Computed values

r2SCAN + T-matrix and Boltzmann transport run on 4H-SiC (space group #186), Ta_i defect, 4H host, 1×10²⁰ defects per cm³ in charge state +3, scattering by free electrons and holes omitted (remark: this method missed its lab check on dopants that give free carriers; the defect's scattering is probably a little low) finished: average inverse phonon lifetime due to defects at 2 THz = 5.4 ns⁻¹, average inverse phonon lifetime due to defects at 3 THz = 100 ns⁻¹, average inverse phonon lifetime due to defects at 4 THz = 410 ns⁻¹, average inverse phonon lifetime due to defects at 6 THz = 170 ns⁻¹, average inverse phonon lifetime due to defects at 8 THz = 180 ns⁻¹, average inverse phonon lifetime due to defects at 12 THz = 210 ns⁻¹
r²SCAN run on non-crystalline Ga-Zn oxide of metal composition Ga:Zn = 1:1, Ga atom (bonded to 4 O; 3.35 Å from the defect) at an O vacancy (charge +2; the missing O was bonded to 1 Ga and 3 Zn; nearest metals Ga at 2.2 Å, Zn at 2.7 Å, Zn at 2.8 Å, Zn at 2.8 Å and Zn at 3.1 Å) (remark: not checked against measurements; a learned potential made the glass; includes a lasting rearrangement of the glass; without the cell's charged background, about 0.2 eV higher per unit of positive charge; with the core hole its sign may differ) finished: initial-state ΔBE(Ga 1s) vs. the Ga mean in the defect-free film = -0.09 eV, ΔEB(Ga 1s, initial state) with respect to the same site in the defect-free cell = 0.10 eV
r2SCAN+rVV10 run on hydroxylated MgO(111), with 13.1 bridging OH per nm², after adsorbing 8.7 HCl per nm², 0.92 nm² cell (remark: a rebuilt layer, which a real surface needn't reach) finished: pre-modification mean Bader charge, lifted surface O bonded to 1 added H = -1.43 e, mean Bader charge after the modification, lifted surface O bonded to 1 H of the added atoms = -1.29 e
HSE06 ΔSCF on r2SCAN+rVV10 geometries run on amorphous HfO2 with 6.7 OH per nm², surface Hf atom (bonded to 6 O, and to O of the adsorbate; 3.0 Å below the adsorbate-free surface's top heavy atom) beside the adsorbed product of the step O-H* + Ti(OiPr)4 → O-Ti(OiPr)3* + iPrOH, coverage 0.84 per nm² (remark: its lab check passed, but had no case like this; one small patch, and a learned potential made the glass; its calibration, in a metal, may not carry over; the product may have lower forms; less sure for a transition metal in a compound) finished: EB(Hf 4f7/2) (adsorbate-free surface E_vac = 0, calibrated to one experimental line) = 21.01 eV